* zirconium diboride in P6/mmm, migration of the oxygen interstitial, along [001], the slowest diffusion direction: PBEsol + harmonic transition-state theory on rescaled r²SCAN geometries and vibrations (remark: not checked against measurements) log₁₀ D (D in m²/s) at 100 °C -20.2, log₁₀ D (D in m²/s) at 400 °C -14.3, log₁₀ D (D in m²/s) at 800 °C -11.6, activation energy for diffusion from the Arrhenius slope at 400 °C 0.97 eV, base-10 logarithm of the Arrhenius prefactor for diffusion in m²/s at 400 °C -7.1
* palladium in Fm-3m, migration of the argon interstitial, resting state: Ar_Pd + kicked-out Pd: RPBE + harmonic transition-state theory on rescaled r²SCAN geometries and vibrations (remark: not checked against measurements; run without spin, though r2SCAN would give the crystal moments; the small cell strains the interstitial, raising its energy; the small cell strains the saddle, raising its energy; a lower path may have been missed; most of the impurity would be trapped at vacancies, so a measured diffusivity would be lower; reaching this path from the most stable site may cost more) log₁₀ D (D in m²/s) at 100 °C -12.4, log₁₀ D (D in m²/s) at 400 °C -10.3, log₁₀ D (D in m²/s) at 800 °C -9.3, activation energy for diffusion from the Arrhenius slope at 400 °C 0.35 eV, base-10 logarithm of the Arrhenius prefactor for diffusion in m²/s at 400 °C -7.6
* Ti2AlN in P63/mmc, migration of the boron interstitial, along [001], the slowest diffusion direction: r²SCAN + harmonic transition-state theory (remark: not checked against measurements) log₁₀ D (D in m²/s) at 100 °C -74.0, log₁₀ D (D in m²/s) at 400 °C -43.4, log₁₀ D (D in m²/s) at 800 °C -29.3, activation energy for diffusion from the Arrhenius slope at 400 °C 5.07 eV, base-10 logarithm of the Arrhenius prefactor for diffusion in m²/s at 400 °C -5.5
* hafnium nitride in Fm-3m, migration of the helium interstitial: PBEsol + harmonic transition-state theory on rescaled r²SCAN geometries and vibrations (remark: not checked against measurements; most of the impurity would be trapped at vacancies, so a measured diffusivity would be lower) log₁₀ D (D in m²/s) at 100 °C -21.1, log₁₀ D (D in m²/s) at 400 °C -14.5, log₁₀ D (D in m²/s) at 800 °C -11.4, activation energy for diffusion from the Arrhenius slope at 400 °C 1.11 eV, base-10 logarithm of the Arrhenius prefactor for diffusion in m²/s at 400 °C -6.2